{"compound": "GaMe3 adsorbed on bare wurtzite ZnO(10-10)", "system": "adsorbed without dissociation, 0.75/nm²", "method": "r2SCAN+rVV10", "remark": "not checked against measurements; partly dissociated, with a bond stretched by over 18%", "adsorption energy (negative if bound) [eV]": -1.77}
{"compound": "a-MoO3 with 4.1 OH/nm² (Mo native oxide model)", "system": "inhibitor layer of ethanol (bound by EtOH + OH* → C2H5O* + H2O), 1.46 nm² surface unit cell, packing density 0.7 molecules/nm²", "method": "r2SCAN+rVV10", "remark": "one patch of a glass that a learned potential made", "slab E_HOMO (vacuum level = 0) [eV]": -8.05, "lowest unoccupied level of the slab relative to vacuum [eV]": -5.77}
{"compound": "MoCl5* → MoCl4* + Cl* on Mo(110) precovered with 3.6 CH3/nm²", "system": "1.12 nm² surface supercell", "method": "rev-vdW-DF2", "remark": "this method missed its lab check on clean surfaces' barriers; a bond is so stretched that an adsorbate may be little more than its pieces; an adsorbed state may be short-lived; it may split as it lands; the saddle has no imaginary mode on a rigid slab; the layer rearranges into a higher form than its reference, and a lower one may exist", "forward activation barrier from the adsorbed reactant [eV]": 0.29}
{"compound": "aqueous [RuF(OH)2(H2O)3]⁺", "system": "octahedral, triplet", "method": "ωB97M-V/SMD//B3LYP-D4 with no outer waters", "Ru–F Wiberg BO": 0.61, "Ru–OH Wiberg bond index": 0.83, "smallest WBI between Ru and a coordinated water molecule": 0.27, "highest WBI among the Ru–H2O bonds": 0.32}
{"compound": "the first transition state in the aqueous cleavage of the Si-O bond of Si(OH)2F-OSi(OH)3 (a cluster model of SiO2) by HF2⁻ with NH4⁺", "system": "3 further explicit waters, etchant at 1 mol/L, its parts already together, associative path; at this point: Si-F forms", "method": "B3LYP-D4/C-PCM", "silicon–oxygen separation along the bond to the leaving group [Å]": 1.626, "absolute value of the imaginary frequency [cm⁻¹]": 179, "incipient Si–F bond length [Å]": 2.287, "∠(incoming group···central atom–leaving group) [°]": 83}
{"compound": "the reaction C2H5* → CH3* + CH2* on Si-terminated tetragonal MoSi2(112)", "method": "RPBE//rev-vdW-DF2", "remark": "not checked against measurements", "energy of reaction with all species adsorbed separately [eV]": 0.09}
{"compound": "Si2ON2", "space_group": "No. 36", "system": "Nb-on-Si substitution", "method": "r2SCAN", "niobium Bader net charge at a total defect charge of +1 [e]": 2.57, "niobium Bader net charge at a total defect charge of 0 [e]": 2.24, "niobium Bader net charge at a total defect charge of -1 [e]": 1.87, "niobium Bader net charge at a total defect charge of -2 [e]": 1.92}
{"compound": "amorphous Si3N4 with 4.3 NH2 and 4.3 NH per 100 Å² of surface", "system": "Mo(CO)6 adsorbed on a full inhibitor layer of hexafluoroacetylacetone (enol) (bound by Hhfac + NH2* → C5HO2F6* + NH3; 1.7 per nm²), 1.16 nm² surface unit cell", "method": "optB88-vdW//r2SCAN+rVV10", "remark": "not checked against measurements; one patch of a glass that a learned potential made; the slab has a lower form", "molecular ΔE_ads (negative for binding) [eV]": -0.65}
{"compound": "unsupported (101) nanosheet comprising 12 cationic layers of orthorhombic Pca21-Hf0.5Zr0.5O2", "system": "polar c axis, alternating Hf/Zr planes, 1 × (F⁻ added to the positive face, O → F on the negative face) per 37 Å² surface cell", "method": "r2SCAN on r2SCAN+rVV10 geometries", "remark": "not checked against measurements", "surface formation energy (mean of both faces, relative to the crystal and free HF and H2O at 0 K) [J/m2]": 1.0, "E_rel w.r.t. bulk monoclinic P21/c, HF(g) and H2O(g) at 0 K [meV per cation]": 254.3, "relative energy of the parent bulk polymorph, referenced to bulk monoclinic P21/c [meV per cation]": 54.6, "total-energy change from the pristine slab per charge pair introduced at the surfaces, with HF as reactant and H2O as product (negative = exothermic) [eV]": -4.667, "vacuum level step across the film (positive-polarization side minus negative-polarization side) [eV]": -0.29}
{"compound": "isolated neutral He–In atom pair", "system": "head-on impact, CM-frame energies, lowest electronic state obtained", "method": "scalar-relativistic ωB97M-V", "remark": "not checked against measurements", "minimum approach distance at an energy of 1 eV [Å]": 1.859, "minimum approach distance at an energy of 3 eV [Å]": 1.527, "minimum approach distance at an energy of 10 eV [Å]": 1.202, "minimum approach distance at an energy of 30 eV [Å]": 0.937, "minimum approach distance at an energy of 100 eV [Å]": 0.661, "minimum approach distance at an energy of 300 eV [Å]": 0.4521}
{"compound": "gas-phase ligand exchange Mo(CH2CHCH2)Cp(CO)2 + AlCl3 → Mo(CH2CHCH2)Cl(CO)2 + AlCpCl2", "method": "PBE0-D3(BJ)//ωB97X-D3(BJ)", "remark": "not checked against measurements", "ΔrH(298 K) [kJ/mol]": 154.8}
{"compound": "5-layer stack of MoS2 in AbA BcB CbC AcA CbC stacking", "system": "site order: bottom to top, uppercase = anion", "method": "rev-vdW-DF2", "remark": "not checked against measurements", "change in average atomic-site electrostatic potential from layer 1 to layer 2 (numbered from the bottom up) [mV]": -53.0, "change in average atomic-site electrostatic potential from layer 2 to layer 3 (numbered from the bottom up) [mV]": 0.1, "change in average atomic-site electrostatic potential from layer 3 to layer 4 (numbered from the bottom up) [mV]": 61.9, "change in average atomic-site electrostatic potential from layer 4 to layer 5 (numbered from the bottom up) [mV]": -70.1}